First-principles data

GGA-PBEsol run on anatase TiO2 (I41/amd, #141), Nb-on-Ti substitution, under -1% of biaxial strain in the (001) plane, 10% Nb (remark: doubtful) finished: total spin moment per cell = 0.106 μ_B, largest local spin magnetic moment μ_spin = 0.012 μ_B
GGA-PBEsol run on tetragonal CaPd2Au4 (I4/mmm, #139), Zn-on-Au substitution, 1 in 16 finished: substitution energy E_sub = -0.38 eV
r²SCAN+rVV10 run on tetragonal WCo8 (I4/mmm, #139) finished: D(E) averaged from about 0.4 eV below to about 0.4 eV above EF = 1.014 states/eV per atom, spin polarization near the Fermi level = -38.60 %, largest local spin magnetic moment μ_spin = 1.765 μ_B
r²SCAN0 run on FrSnTe3 (P-1), Pb substituting for Sn, 1 in 6 finished: calculated maximum gap around the Fermi energy = 2.050 eV, calculated energy separation between the highest filled and lowest empty states = 2.050 eV
r²SCAN+SOC run on orthorhombic Ta3Mo (Immm, #71), (010) surface, 6.9 Å film (remark: doubtful: it includes the strain energy of another functional's geometry) finished: E_surf = 2.79 J m⁻²
GGA-PBEsol run on trigonal Ti2CuAl3 (P3m1, #156), Pt-on-Cu substitution, 1 in 4 finished: substitution energy E_sub = -1.70 eV
GGA-PBEsol run on Mg3BePo4 (P-43m) finished: cell volume per atom = 33.2 A^3/atom
SevenNet-l3i5 (machine-learned potential) run on orthorhombic Pb4SnS3Se2 (Imm2, #44) (remark: without LO-TO splitting) finished: highest optical phonon frequency at Γ = 208 cm^-1
r²SCAN+rVV10 run on CdI2-type SnSe2 finished: a-axis length = 3.829 angstrom, c-axis lattice parameter = 6.232 angstrom [measured: a = 3.811 Å (CdI2 type (C6))]
HSE run on BaSrMg2Si2 (P4mm), neutral Si vacancy (site 2 of 2), 24-atom cell finished: D(E) averaged from about 0.4 eV below to about 0.4 eV above EF = 0.277 states/eV per atom
HSE run on tetragonal Zr4NiBi2 (I4/mcm, #140), (101) surface, 11.5 Å film finished: work function φ = 3.47 eV
r²SCAN+SOC run on orthorhombic Ga5Al2N7 (Imm2, #44), As-on-N substitution (site 4 of 4), 7.14% As finished: calculated maximum gap around the Fermi energy = 1.264 eV, calculated energy separation between the highest filled and lowest empty states = 1.264 eV